Formula  System  Method  Remark  Result
silicon (100)-(2×1) surface with one NH2 group and one hydrogen atom per dimer and the groups lined up on one side of the row  band of the Si-N stretch of NH2 bonded to Si (mixed with the motion of the slab's own bonds; 3 modes per cell) at the reacting site before the step N-H* + MoO2Cl2 → N-MoO2Cl* + HCl, in-plane cell area of 1.2 nm²  DFT (PBEsol)  not checked against measurements; rough, from few k-points  in-plane infrared intensity Ix + Iy per cell 100 km/mol
amorphous SiO2 with 4.1 OH/nm²  band of the rock of CH2 bonded to C and N (mixed with the rock of CH3 bonded to C; 2 modes per cell) at the reacting site after the step O-H* + O-Hf(NEtMe)3* → (O)2Hf(NEtMe)2* + HNEtMe (earlier: Hf(NEtMe)4 binds at O-H and loses NEtMe as HNEtMe), in-plane cell area of 1.5 nm²  DFT (PBEsol)  not checked against measurements; one small patch, and a learned potential made the glass; the product may have lower forms  surface-normal component of the infrared intensity per cell 0.6 km/mol